First-principles data

| crystal | symmetry | case | theory | result |
|---|---|---|---|---|
| Ba₂NiO₃ | No. 71 | gap: HSE06, wavelength: 589, thickness: 500 | r²SCAN | calculated Kane energy of the transition across the least direct gap 0.00 eV |
| LiGa | No. 123 | - | r²SCAN | density 4.14 g/cm³; cohesive energy 2.48 eV/atom; states at Fermi level 0.306 per eV per atom |